Simulation summary

Al₃GaPAs₃ (#6) by PBEsol -> average volume per atom 22 Å^3/atom
Hf2ZrSnTi4O16 (C2) by B3LYP+D3(BJ) -> calculated band gap 4.7 eV
Al₂B₂N₂AsP (#187), Se on the P site, 1 in 4 by PBE+D4 (remark: doubtful: it includes the strain energy of another functional's geometry) -> substitutional energy 1.5 eV
CrNbSe₄ (#31) by PBE -> average DOS within approximately ±0.4 eV of the Fermi level 0.390 states/eV per atom, spin polarization around the Fermi energy 7.67 %, largest single-site spin moment (m_max) 2.933 μB